| formula | system | method | remark | result |
|---|---|---|---|---|
| removal of CO from gaseous FeCl(CO)2 to leave FeCl(CO) | - | B2GP-PLYP-D3(BJ)//ωB97X-D3(BJ) | not checked against measurements; a ground state's spin is unsure; spin-contaminated | bond dissociation energy at 0 K 0.95 eV |
| a free-standing (101) film of 6 cation layers cut from tetragonal (P42/nmc) HfO2 | indexed on a 3.6 × 3.6 × 5.2 Å cell, bare, doped with 2 Y for Hf and 1 O vacancy per 45 Å² cell, dopants in the middle layers | r2SCAN+rVV10 | not checked against measurements; the doped film is only metastable | mean effective coordination number of Y 7.3; mean bond length of Y 2.311 Å; mean Bader charge of Y 2.25 e; shortest distance from Y to Y 3.52 Å; shortest distance from Y to O vacancy 4.07 Å; mean change in the bond vectors far from the dopants 0.13 Å |
| interstitial F at the coincidence interface of RuAl(110) with Ta-terminated WC-type TaN(0001) | one solute atom per 1.51 nm², matched at 6:10 surface cells, rotated by 24.7°, TaN strained by 1.6% and -0.5% | DFT (PBEsol) | the same calculation in r2SCAN missed its lab check; an idealized interface, with no sites tried inside the TaN; the conductor would break within itself first | Rice-Wang change in the work of separation per solute atom (negative if embrittling) (solute on the RuAl fracture surface) -2.47 eV |
| dissociation of adsorbed BCl2 into adsorbed BCl and Cl on Ru(0001) | - | optB88-vdW//rev-vdW-DF2 | the same calculation in rev-vdW-DF2 missed its lab check | activation barrier from the adsorbed reactant 0.04 eV |
| gas-phase reaction CoCl2(OMe2) → CoCl2 + Me2O | - | CCSD(T)//PBE0-D3(BJ) | - | bond dissociation enthalpy at 298 K 88.2 kJ/mol |
| gas-phase reaction MoOF4 + cyclo[OSiH2OSiH2] → MoO(OSiH2OSiH2F)F3 | second reactant: a molecular model of a siloxane ring of two Si; surface modeled: silica | ωB97X-D3(BJ) | - | activation entropy at 298 K and 1 bar (from separated reactants, singlet path) -165.0 J/(mol K); zero-point contribution to the activation enthalpy (from separated reactants, singlet path) 4.4 kJ/mol |
| a-Si3N4 with 4.3 NH2/nm² and 4.3 NH/nm² | reaction APTES → SiC9H23NO3* (in which the surface's N-Si bond parts; APTES = (3-aminopropyl)triethoxysilane), 1.16 nm² cell, gas at 10 Pa | transition-state theory on ωB97M-V//r2SCAN+rVV10 | r2SCAN+rVV10 missed its lab check on sticking probabilities; crowded by its periodic images; its edge-sharing tetrahedra may be unusually reactive; one patch of a glass that a learned potential made; other bonds change too; the product can fall back, so it assumes a further step that takes 1 s; the slab has a lower form; with estimated vibrations | log10 of the net rate per site in s⁻¹, ignoring competing reactions (150 °C) -4.6; log10 of the net rate per site in s⁻¹, ignoring competing reactions (250 °C) -4.1; log10 of the net rate per site in s⁻¹, ignoring competing reactions (350 °C) -3.9; log10 of the net rate per site in s⁻¹, ignoring competing reactions (450 °C) -4.9 |
| gaseous ScCl3(OMe2)⁻ | doublet, anion of: trichloro(dimethyl ether)scandium | ωB97X-D3(BJ) | - | shortest Sc-Cl distance (center to ligand) 2.421 Å; longest Sc-Cl distance (center to ligand) 2.467 Å; Sc-O distance 2.343 Å; smallest Cl-Sc-Cl angle 112 degrees; largest Cl-Sc-Cl angle 129 degrees; smallest Cl-Sc-O angle 83 degrees |
| clean GaN(0001)-(2×2) surface with Ga adatoms | reaction H2O(g) → OH* + H* (dissociative adsorption; OH goes to the Ga rest atom and H to the Ga adatom) at an adatom and the nearest rest atom (bare Ga and bare Ga), 1.05 nm² cell | r2SCAN+rVV10 | - | zero-point correction to the activation barrier (from the adsorbed state) -0.17 eV; zero-point correction to the transition-state energy (relative to the separated reactants) -0.07 eV; zero-point correction to the adsorption energy before reaction 0.10 eV; zero-point correction to the reaction energy (from the separated reactants to the product) -0.02 eV |
| otherwise H-terminated Si(001)-2×1 | band of the Si-H stretch of SiH bonded to two Si (one mode per cell) at the reacting site after the step Cl* + H* → HCl(g) (with both atoms from the first of two neighbouring top atoms that aren't dimerised (SiH-Cl and SiH-H); each site atom also has an outer H), 2.4 nm² cell | rev-vdW-DF2 | the product may have lower forms | mean length of the stretching bonds 1.505 Å |
| a Si dangling bond (backed by two N and one O) near the interface of Si2N2O on Si(001) | 3.4 Å into the amorphous Si2N2O from interface 2, total charge 0, reaction: Si-H + HF → Si-F + H2 | RPBE + transition-state theory with a kT/h prefactor | one path at one site in one model; not checked against measurements | log10 of the zero-point-corrected reverse rate per second (at 125 °C) -13.4; log10 of the zero-point-corrected reverse rate per second (at 400 °C) -2.4 |
| cubic AlP | Ta at an interstitial site (Ta_{i}) | r2SCAN with HSE06 band edges | a lower state may be missing | zero phonon line (hole capture at charge +1) 1.32 eV; relaxation energy (hole capture at charge +1) 0.19 eV; mean phonon energy (hole capture at charge +1) 46 meV; lower bound on the Huang Rhys factor (hole capture at charge +1) 4.1; classical barrier to nonradiative capture (hole capture at charge +1) 1.71 eV; emission width at 300 K (hole capture at charge +1) 0.26 eV |
| tetragonal ZrO2 | Ge dopant on a Zr site (Ge_{Zr}), with the pure elements as reservoirs | r2SCAN with HSE06 band edges | not checked against measurements | formation energy with Fermi level in mid gap 6.21 eV; most stable charge with Fermi level in mid gap 0.00 e |
| amorphous In-Ga oxide (In:Ga = 1:1) | O atom (neighbours Ga at 1.90 Å (which has 4 O), Ga at 1.96 Å (4 O), In at 2.27 Å (5 O), In at 2.32 Å (5 O); 2.5 Å from the defect) at an O vacancy (charge +2; the missing O was bonded to 1 In and 2 Ga; nearest metals In at 2.1 Å, Ga at 2.2 Å, Ga at 2.3 Å, Ga at 2.7 Å and Ga at 3.2 Å), 1 eV broadening, energy scale calibrated to ZnO's measured peak | r2SCAN with half a core hole | not checked against measurements; a learned potential made the glass; includes a lasting rearrangement of the glass | peak cross-section of the O K-edge absorption (1st of 3 peaks) 1.09 Mb; peak cross-section of the O K-edge absorption (2nd of 3 peaks) 1.10 Mb; peak cross-section of the O K-edge absorption (3rd of 3 peaks) 1.07 Mb |
| migration of manganese in the plane of the coincidence interface between Cu(111) and the Ti-terminated (111) face of TiN | matched at 4:3 surface cells, rotated by 30°, TiN strained by -2.4% and -2.4% | r2SCAN meta-GGA | this method missed its lab check; an idealized interface; may depend on the cell's width | activation energy in the easiest direction minus the bulk's -0.43 eV; activation energy in the easiest direction minus the bulk's, plus the segregation energy -0.41 eV |
| ZrO2:Y (Pca2₁, 12.5% cation-site substitution, 3.12% of O sites vacant for charge balance) | (111) film at +2% biaxial strain, one quasi-random Zr28Y4O62 cell, single domain, axis 1 the long one and 3 along the polarization as counted from fluorite | r2SCAN meta-GGA | not checked against measurements; the polar phase is strongly distorted; a more distorted form of the stress-free polar phase is lower | piezoelectric constant e31 -1.57 C/m²; piezoelectric constant e32 -1.98 C/m²; piezoelectric constant e15 -0.06 C/m²; piezoelectric constant e24 0.93 C/m² |
| CH3F adsorbed on Ir(211) | - | detailed balance with unit sticking on rev-vdW-DF2 | this method missed its lab check on binding energies | log10 of the desorption rate constant in s⁻¹ (200 °C) 11.5; log10 of the desorption rate constant in s⁻¹ (300 °C) 11.9; log10 of the desorption rate constant in s⁻¹ (400 °C) 12.2 |
| the aqueous cleavage of the Si-N bond of Si(NH2)3-NH2 (a cluster model of silicon nitride) by water (helped by NH4⁺) | 3 further explicit waters, etchant at 1 mol/L, an alternative to the lowest path found, associative path | r2SCAN-D4/SMD//B3LYP-D4 | this method missed its lab check; ωB97M-V's Si-N barriers are far below those from measured etch rates | Gibbs energy barrier at 25 °C (largest rise from the reactants or any minimum reached first) 39.8 kJ/mol |
| wet-etch step in which aqueous HF cleaves the Ge-Ge bond of the GeH(GeH3)(SiH3)-GeH3 cluster representing SiGe | 3 further explicit waters, etchant at 1 mol/L, direct path with no adduct | PBE0-D3(BJ)/SMD//B3LYP-D4 | this method missed its lab check | Gibbs energy of the reactant complex relative to the separated reactants (25 °C) 25.6 kJ/mol; Gibbs energy of the transition state relative to the separated reactants (Ge-F forms, Ge-Ge breaks and 4 H transfers, 25 °C) 170.7 kJ/mol; Gibbs energy of the product complex relative to the separated reactants (25 °C) 56.4 kJ/mol |
| one molecule of Cl2 on a pristine free-standing double layer of hexagonal SiO2 | - | transition-state theory on rev-vdW-DF2 on r2SCAN+rVV10 geometries | not checked against measurements; rough, by a factor of ten or more; no tunnelling | log10 of the rate of crossing the barrier through the sheet in s⁻¹ (per opening, from the gas at 1 bar, 25 °C) -24.0; log10 of the rate of crossing the barrier through the sheet in s⁻¹ (per opening, from the gas at 1 bar, 400 °C) -8.5 |
| oxidation of the Si–Ge bond in the SiGe cluster model SiH2(GeH3)-GeH3 by H2SO5 in aqueous solution | 3 further explicit waters, etchant at 1 mol/L, its parts already together, one-step oxidation | LC-ωPBE-D3(BJ)/SMD//B3LYP-D4 | this method missed its lab check | Gibbs energy of the reactant complex relative to the separated reactants (25 °C) 30.5 kJ/mol; Gibbs energy of the transition state relative to the separated reactants (Si-O forms, Ge-O forms, Si-Ge breaks, O-O breaks and 2 H transfers, 25 °C) 154.2 kJ/mol; Gibbs energy of the product complex relative to the separated reactants (25 °C) -420.2 kJ/mol |
| Mg doping on the Al site in an amorphous Al2O3 capacitor stack with Ru(0001) electrodes on both sides | 2.4 Å from the electrode's outer plane at interface 1, at a site bonded to 3 O + 2 Ru, 10.5×10¹³ per cm² | LAK | one site in one model | number of Bader electrons that the electrode gains from the defect -0.40; Bader charge of the Mg atom 1.69 e |
| hydroxylated monoclinic HfO2(001), with 7.6 bridging OH per nm² | reaction O-H* + Sn(NMe2)4 → O-Sn(NMe2)3* + HNMe2 (first ligand exchange), 1.06 nm² cell | RPBE//r2SCAN+rVV10 | r2SCAN+rVV10 missed its lab check on barriers; a barrierless path may exist | overall barrier (largest rise from any state to a later one, desorption included) 1.23 eV |
| amorphous phase of In-Ga-Zn-O with 1:1:2 cation stoichiometry | Zn atom (bonded to 4 O; 3.94 Å from the defect) at interstitial H (charge -1; as a hydroxyl; nearest metals In at 2.5 Å, In at 2.6 Å, In at 2.8 Å, Zn at 2.8 Å and Ga at 3.0 Å) | HSE06 on r2SCAN geometries | such values missed their lab check; a learned potential made the glass; metals trap two of the electrons, and in HSE06 such forms are almost never as stable as charge +1; includes a lasting rearrangement of the glass | quadrupole coupling C_Q of ⁶⁷Zn 28.4 MHz |